* alpha-Al2O3 (space group R-3c), C on O's site next to Zn on Al's site, charge +2, spin 1/2, about C1 symmetry, nucleus: O with 4 Al at 1.84 to 1.97 Å, 2.62 Å from the atom with the most spin: PBEsol on HSE06 geometries ¹⁷O isotropic hyperfine coupling constant -8.87 MHz, ¹⁷O dipolar hyperfine coupling T (A∥ = a<sub>iso</sub> + 2T) -5.05 MHz, e²qQ/h for ¹⁷O 2.05 MHz, spin density integrated over the atom's Voronoi cell 0.031 electrons
* zircon-type HfSiO<sub>4</sub>, Ni-on-Hf substitution, charge 0, spin 1, about C1 symmetry, nucleus: O with 1 Si at 1.63 Å, 1 Hf at 2.06 Å and 1 Ni at 2.14 Å, 2.14 Å from the atom with the most spin: HSE06 ¹⁷O isotropic hyperfine coupling constant -16.4 MHz, ¹⁷O dipolar hyperfine coupling T (A∥ = a<sub>iso</sub> + 2T) -3.88 MHz, spin density integrated over the atom's Voronoi cell 0.034 electrons, spin-up minus spin-down s occupation in the atom's PAW sphere 0.004 electrons, site-projected net spin of p character (PAW sphere) 0.028 electrons
* α-quartz GeO<sub>2</sub> (space group P3<sub>1</sub>21), Y-on-Ge substitution, charge +2, spin 3/2, about C1 symmetry, nucleus: O with 2 Ge at 1.75 to 1.76 Å, 5.41 Å from the atom with the most spin: DD-PBE0 on HSE06 geometries (remark: a lower, rearranged state exists; a state with opposed spins is lower; the ground state is unsure) ¹⁷O isotropic hyperfine coupling constant -4.54 MHz, ¹⁷O dipolar hyperfine coupling T (A∥ = a<sub>iso</sub> + 2T) -1.23 MHz, e²qQ/h for ¹⁷O -7.24 MHz, spin density integrated over the atom's Voronoi cell 0.019 electrons
* baddeleyite (ZrO<sub>2</sub>), Sr-on-Zr substitution adjacent to an O vacancy, charge +1, spin 1/2, on the O site with 3 Zr at a mean 2.09 Å, about C1 symmetry, nucleus: O with 4 Zr at 2.17 to 2.27 Å, 2.82 Å from the atom with the most spin: PBEsol on HSE06 geometries (remark: this charge is never the stable one) ¹⁷O isotropic hyperfine coupling constant -2.27 MHz, ¹⁷O dipolar hyperfine coupling T (A∥ = a<sub>iso</sub> + 2T) -4.59 MHz, e²qQ/h for ¹⁷O -0.91 MHz, spin density integrated over the atom's Voronoi cell 0.028 electrons
* rutile TiO<sub>2</sub> (space group P4<sub>2</sub>/mnm), Al-on-Ti substitution adjacent to a Mg-on-Ti substitution, charge 0, spin 1/2, about C1 symmetry, nucleus: O with 1 O at 1.33 Å, 1 Al at 2.04 Å and 1 Ti at 2.23 Å, with the most spin: HSE06 (remark: a lower, rearranged state exists) ¹⁷O isotropic hyperfine coupling constant -44.7 MHz, ¹⁷O dipolar hyperfine coupling T (A∥ = a<sub>iso</sub> + 2T) -85.0 MHz, e²qQ/h for ¹⁷O -14.2 MHz, quadrupole asymmetry parameter 0.88, spin density integrated over the atom's Voronoi cell 0.481 electrons, spin-up minus spin-down s occupation in the atom's PAW sphere 0.009 electrons
* α-quartz SiO<sub>2</sub>, N-on-O substitution adjacent to Na in an interstitial position, charge +1, spin 1/2, about C1 symmetry, nucleus: O with 2 Si at 1.59 to 1.62 Å, 2.74 Å from the atom with the most spin: HSE06 ¹⁷O isotropic hyperfine coupling constant -0.92 MHz, ¹⁷O dipolar hyperfine coupling T (A∥ = a<sub>iso</sub> + 2T) -2.39 MHz, e²qQ/h for ¹⁷O -4.82 MHz, quadrupole asymmetry parameter 0.23, spin density integrated over the atom's Voronoi cell 0.011 electrons, site-projected net spin of p character (PAW sphere) 0.010 electrons
* monoclinic HfO2 (space group P21/c), Os on Hf's site, charge 0, spin 1, about C1 symmetry, nucleus: O with 1 Os at 1.98 Å and 2 Hf at 2.07 to 2.09 Å, 1.98 Å from the atom with the most spin: HSE06 ¹⁷O isotropic hyperfine coupling constant -2.16 MHz, ¹⁷O dipolar hyperfine coupling T (A∥ = a<sub>iso</sub> + 2T) -4.04 MHz, e²qQ/h for ¹⁷O -4.27 MHz, quadrupole asymmetry parameter 0.70, spin density integrated over the atom's Voronoi cell 0.044 electrons, spin-up minus spin-down s occupation in the atom's PAW sphere 0.001 electrons
* magnesium oxide (MgO), N-on-O substitution adjacent to a Na-on-Mg substitution, charge +3, spin 1/2, about C1 symmetry, nucleus: O with 5 Mg at 2.02 to 2.14 Å and 1 Na at 2.27 Å, 2.47 Å from the atom with the most spin: r²SCAN on HSE06 geometries (remark: in a test radical the isotropic part was over 25% off the all-electron value) ¹⁷O isotropic hyperfine coupling constant -18.0 MHz, ¹⁷O dipolar hyperfine coupling T (A∥ = a<sub>iso</sub> + 2T) -14.5 MHz